Computed values

Calculations on elemental tantalum (Ta) (Im3̄m) with LAK yield a D(E) averaged from about 0.2 eV below to about 0.2 eV above E_F of 1.248 states/eV per atom and an average band velocity magnitude at E_F of 5.841 10⁵ m/s. Calculations on Fe₂EuPAs (I4mm) with DFT-PBE (remark: doubtful) yield a D(E) averaged from about 0.2 eV below to about 0.2 eV above E_F of 0.871 states/eV per atom and an electron spin polarization in an energy window around E_F of 40.60 %. With DFT (r2SCAN), we obtain for Ti2CrN3 (P-3m1) a D(E) averaged from about 0.2 eV below to about 0.2 eV above E_F of 0.405 states/eV per atom, an electron spin polarization in an energy window around E_F of 4.58 % and a largest local magnetic moment (spin contribution) of 2.487 Bohr magnetons. Calculations on PtNi3Si4 (Pm) (-0.75% biaxial strain in the (001) plane) with DFT-PBEsol yield a D(E) averaged from about 0.2 eV below to about 0.2 eV above E_F of 0.278 states/eV per atom, an E_strain of 1.436 meV per atom and a mean biaxial stress (tension positive) of -2.389 GPa. With optB88-vdW, we obtain for Rb₂TeBrF₆ (Fm3̄m) (constrained to the Cs₂TeBrF₆ lattice) a D(E) averaged from about 0.2 eV below to about 0.2 eV above E_F of 0.446 states/eV per atom. With DFT-PBE, we obtain for PbSi3C2Ge2 (Pmm2) a D(E) averaged from about 0.2 eV below to about 0.2 eV above E_F of 0.190 states/eV per atom. With DFT-PBE, we obtain for BiInNi₂ (P4mm) (external pressure of 16 GPa) a D(E) averaged from about 0.2 eV below to about 0.2 eV above E_F of 0.375 states/eV per atom and an average band velocity magnitude at E_F of 5.854 10⁵ m/s. With rev-vdW-DF2, we obtain for NbFeSe₄ (P2/m) (external pressure of 3 GPa) a D(E) averaged from about 0.2 eV below to about 0.2 eV above E_F of 0.572 states/eV per atom, an electron spin polarization in an energy window around E_F of -33.25 % and a largest local magnetic moment (spin contribution) of 0.697 Bohr magnetons. Calculations on Ru2AsSe (Pmm2) with DFT-PBEsol yield a D(E) averaged from about 0.2 eV below to about 0.2 eV above E_F of 0.566 states/eV per atom and an average band velocity magnitude at E_F of 3.341 10⁵ m/s. Calculations on Zn₄Se₃S (Pm3̄m) with optB88-vdW yield a D(E) averaged from about 0.2 eV below to about 0.2 eV above E_F of 0.213 states/eV per atom, a Hill shear modulus of 41.39 GPa, a Hill-averaged Young's modulus of 105.0 GPa, an elastic stiffness coefficient c11 of 135.2 GPa, an elastic stiffness coefficient c12 of 45.54 GPa and an elastic stiffness coefficient c44 of 39.23 GPa. With DFT (r2SCAN), we obtain for NbTiSr₂O₆ (P4/mmm) (uniaxial [001] strain of -1.6%) a D(E) averaged from about 0.2 eV below to about 0.2 eV above E_F of 0.197 states/eV per atom. With DFT (r2SCAN), we obtain for a sheet of Ta₂Mo₂Se₃Te₅ (constrained to the Mo₂V₂Se₃Te₅ lattice) a D(E) averaged from about 0.2 eV below to about 0.2 eV above E_F of 0.405 states/eV per atom. With DFT-PBEsol, we obtain for HfZrGeN (R3m) a D(E) averaged from about 0.2 eV below to about 0.2 eV above E_F of 0.413 states/eV per atom and an average band velocity magnitude at E_F of 6.063 10⁵ m/s. With DFT (LDA), we obtain for BiZn₃PAs₂ (P6̄m2) (remark: doubtful) a D(E) averaged from about 0.2 eV below to about 0.2 eV above E_F of 0.139 states/eV per atom. Calculations on copper monoxide (CuO) (Cmce) with rev-vdW-DF2 yield a D(E) averaged from about 0.2 eV below to about 0.2 eV above E_F of 0.764 states/eV per atom. With DFT-PBEsol, we obtain for ReNiP (P-62m) (on the lattice of MnNiP) a D(E) averaged from about 0.2 eV below to about 0.2 eV above E_F of 0.424 states/eV per atom.